At the rev-vdW-DF2 level, the reaction Al(CH3CH(CH2)CH3)F2* → Al(CH3CH(CH2)CH3)F* + F* on Al/Ru-terminated RuAl(110) shows a Al-F distance in the transition state (breaking bond) of 2.79 Å, a magnitude of the transition state's imaginary frequency (rigid slab) of 87 cm-1, a net Bader charge on the adsorbate in the transition state of -0.16 e and a zero-point correction to the forward barrier of -0.02 eV.